First-principles data

Compound	Symmetry	Theory	Remark	Calculated band gap [eV]
rhombohedral Tb3ThC2	No. 166	optB86b-vdW	4f levels left out	0.00
monoclinic rubidium carbodiimide (Rb2CN2)	No. 12	HSE06	-	4.17